crystal; symmetry; method; spectral width of the indefinite-permittivity range [eV]; average interband ε₂ between 800 and 2500 nm
orthorhombic Au1 N2 Sr4; Cmcm, #63; r2SCAN+rVV10; 0.24; 4.0